Simulation summary

| formula | system | theory | remark | result |
|---|---|---|---|---|
| surface reaction SiH₄* → SiH₃* + H* over Rh(111) in the presence of 1.9 adsorbed acac groups per nm² | 1.57 nm² cell, acac: acetylacetonate | harmonic transition-state theory on r2SCAN+rVV10//rev-vdW-DF2 | the same calculation in rev-vdW-DF2 missed its lab check on clean surfaces' barriers; any barrier to entering the layer is left out; the saddle is mainly another motion than the bond's breaking; the slab's lower magnetic state isn't used | base-10 logarithm of the reaction probability per incident gas molecule at 300 °C, if not blocked by the layer 0.0 |
| the reaction AlHF2* → AlHF* + F* on Ir(111) | - | harmonic transition-state theory on rev-vdW-DF2 | this method missed its lab check on barriers; the barrier may be too low, as DFT didn't follow the whole path; the barrier may be far too high, as the path may not begin at the reactant's lowest pose | log10 of the reactive sticking coefficient at 300 °C -4.0 |
| the reaction MoO2Cl2* → MoO2Cl* + Cl* on Mo(110) precovered with 5.3 H per nm² | 1.12 nm² cell | harmonic transition-state theory on optB88-vdW//rev-vdW-DF2 | the same calculation in rev-vdW-DF2 missed its lab check on clean surfaces' barriers; may be too fast, as any rise to the separated fragments isn't counted | base-10 logarithm of the reaction probability per incident gas molecule at 300 °C, if not blocked by the layer 0.0 |
| reaction Ru(C2H5)Cp(CO)2* → Ru(C2H4)Cp(CO)2* + H* on Ru(0001) precovered with 3.8 NH per nm² | lateral cell area: 1.59 nm² | harmonic transition-state theory on RPBE//rev-vdW-DF2 | may be too fast, as any rise to the separated fragments isn't counted | base-10 logarithm of the reaction probability per incident gas molecule at 300 °C, if not blocked by the layer -17.6 |
| reaction AlH2(acac)* → AlH(acac)* + H* on Al-terminated θ-CuAl2(001) | acac: acetylacetonate | harmonic transition-state theory on rev-vdW-DF2 | this method missed its lab check on barriers | log10 of the reactive sticking coefficient at 300 °C 0.0 |